Computed values

NbV3Sn2C2 (P3m1) / r²SCAN / intraband plasma frequency 4.30 eV / vF,rms 4.35 ×10⁵ m/s / figure of merit ρ0λ 12.5 ×10⁻¹⁶ Ω m² / min. plasma freq. 2.49 eV / maximum Drude plasma frequency 4.96 eV / ρ0λ along the best axis 9.24 ×10⁻¹⁶ Ω m²
Y4Ir2In5 (P2/m) / r²SCAN / intraband plasma frequency 3.95 eV / vF,rms 4.97 ×10⁵ m/s / figure of merit ρ0λ 17.1 ×10⁻¹⁶ Ω m² / min. plasma freq. 3.12 eV / maximum Drude plasma frequency 4.92 eV / ρ0λ along the best axis 12.2 ×10⁻¹⁶ Ω m²